Simulation summary

crystal, space group, theory, interband imaginary permittivity ε″ at 3 eV, interband imaginary permittivity ε″ at 5 eV
Y5InSe4, I4/m, r2SCAN+rVV10, 6.9, 5.4